{"formula": "reaction HCO* → CH* + O* on NiAl(100)", "xc": "non-spin-polarized r2SCAN+rVV10//rev-vdW-DF2 in VASP", "remark": "the same calculation in rev-vdW-DF2 missed its lab check; these minima needn't be the lowest", "Ea,fwd (from the adjacent pre-TS minimum) [eV]": 0.450, "Ea,rev from the local minimum directly following the TS [eV]": 1.514}